First-principles data

Compound	Theory	Ag-N bond distance, center to ligand [Å]	Intrinsic atomic orbital charge on the central Ag [e]	Bader partial charge on the Ag centre [e]
gaseous Ag(NMe2)	PBE0-D3(BJ)	2.063	0.43	0.38